* ordered Cd<sub>0.2</sub>Zn<sub>0.8</sub>O (P-4m2), temperature: 300: Boltzmann equation in r²SCAN mean width of the phonons, as a share of their frequency, in r2SCAN at 300 K 1.1 %, share of the lattice thermal conductivity that is tunnelling between modes at 300 K by the Boltzmann equation in r2SCAN 16.55 %
* MgOSc<sub>3</sub> (Pm-3m): r2SCAN meta-GGA bulk modulus 90 GPa
* ordered Ge<sub>0.5</sub>Si<sub>0.5</sub>C (P-4m2), carriers: electrons: PBEsol, with HSE06's band energies acoustic phonons' share of the electrons' resistance, to the nearest 5% 30 %, electrons' density-of-states mass on HSE06's bands 0.45 mₑ
* hexagonal diamond silicon: TASK calculated excess of the least direct gap over the band gap in TASK 0.95 eV
* Ge<sub>3</sub>Mo<sub>5</sub> (I4/mcm): r2SCAN meta-GGA volume 15.0 Å³/atom
* BaBiF<sub>4</sub>Sr<sub>2</sub> (P4mm), (102)-oriented surface: r2SCAN meta-GGA surface energy 0.47 J/m2
* CsCuSe<sub>4</sub> (P2<sub>1</sub>2<sub>1</sub>2<sub>1</sub>): r²SCAN+rVV10 volume 30.2 Å³/atom
* CoAsS (cobalt arsenic sulfide) (Pmn2<sub>1</sub>): r2SCAN meta-GGA calculated band gap 0.09 eV [experiment: CoAsS (cobaltite, Pca21): band gap = 0.5 eV]
* Zn2AsP (P212121): r²SCAN+rVV10 with the gap of HSE06, with independent particles highest principal refractive index at 1550 nm 3.98
* Cu<sub>3</sub>S<sub>4</sub>Sc (I-42m), (213)-oriented surface: r2SCAN meta-GGA surface energy 0.44 J/m2
* Sr5W3O14 (P21/c): r²SCAN+U density 6.54 g/cm³, energy above competing phases 63 meV/atom
* ordered Hf<sub>0.5</sub>Zr<sub>0.5</sub>Br<sub>4</sub> (C2): r²SCAN+rVV10 volume 30.2 Å³/atom